Compound & Space group & System & Method & Result \\
\hline
monoclinic HfO$_{2}$ & P2$_{1}$/c & vacancy-Sc pair (V$_{\mathrm{O}}$–Sc$_{\mathrm{Hf}}$), charge 0, spin 1/2, on the O site with 3 Hf at a mean 2.08 Å, about C1 symmetry, nucleus: Hf with 6 O at 2.04 to 2.22 Å, 3.43 Å from the atom with the most spin & HSE06 & Voronoi spin population of the atom 0.210 electrons; s-orbital spin population in the atom's PAW sphere 0.003 electrons; spin-up minus spin-down p occupation in the atom's PAW sphere 0.006 electrons; d-orbital spin population in the atom's PAW sphere 0.094 electrons \\
3C-SiC & - & vacancy-Al pair (V$_{\mathrm{C}}$–Al$_{\mathrm{Si}}$), 3C polytype, charge 0, spin 1/2, about Cs symmetry, nucleus: Si with 3 C at 1.87 to 1.90 Å, with the most spin & DD-PBE0 on HSE06 geometries & Voronoi spin population of the atom 0.340 electrons \\